Crystal	Symmetry	System	Method	Remark	Result
theta-Al2O3	C2/m	Ga on Al's site next to a vacancy of Al, charge -2, spin 1/2, on the Al site with 4 O at a mean 1.77 Å and the Al site with 4 O at a mean 1.77 Å, about C1 symmetry, nucleus: Ga with 4 O at 1.82 to 1.88 Å, part of the defect, 6.04 Å from the atom with the most spin	HSE06	-	quadrupole coupling eQVzz/h of ⁶⁹Ga 20.6 MHz; field-gradient asymmetry η 0.65; net spin on the atom (in its Voronoi cell) 0.000 electrons
reaction NiCp(NO)* → Ni(cyclo[CCHCHCHCH])(NO)* + H* on Ni-terminated δ-Ni2Si(100) (axes b < a < c) precovered with 5.7 CH3 per nm²	-	1.05 nm² of surface per periodic cell	RPBE//rev-vdW-DF2	the layer rearranges into a higher form than its reference, and a lower one may exist	energy of the transition state relative to the gas-phase reactant 1.58 eV
interstitial hydrogen near the SiO2/Si(001) heterointerface	-	depth 0.5 Å in Si (interface 1), bonded to 1 O in charge state +1 and to 1 Si in charge state -1	HISS	one site in one model; its depth differs with its charge; the same calculation in HSE06 missed its lab check	transition level above valence band of Si (+1/0) 0.79 eV; transition level above valence band of Si (0/-1) 1.19 eV
OH-terminated α-cristobalite SiO2(101), 4.9 single SiOH/nm²	-	reaction O-H* + Co(acac)2 → O-Co(acac)* + Hacac (first ligand exchange), cell cross-section 1.63 nm² parallel to the surface	RPBE//r2SCAN+rVV10	not checked against measurements	desorption energy of the gaseous product -0.27 eV